First-principles data

gas-phase ligand exchange between Ta(N(CH3)2)5 and SiH2Cl2 giving Ta(N(CH3)2)4Cl and SiH2ClN(CH3)2 by transition-state theory with Eckart tunneling on ωB97M-V//ωB97X-D3(BJ) (remark: not checked against measurements; overstated, as the saddle lies below the reactants) → log10 of the fraction of collisions leading to reaction at 100 °C (high-pressure limit) -8.1, log10 of the fraction of collisions leading to reaction at 200 °C (high-pressure limit) -7.9, log10 of the fraction of collisions leading to reaction at 300 °C (high-pressure limit) -7.8, log10 of the fraction of collisions leading to reaction at 400 °C (high-pressure limit) -7.7
NbSi2 (space group P6222), free-standing 0.97 nm diameter [10-10] nanowire, 42 atoms per repeat, as Nb14Si28 by RPBE on rescaled r2SCAN geometries (remark: this method missed its lab check on elements' work functions) → WF 4.08 eV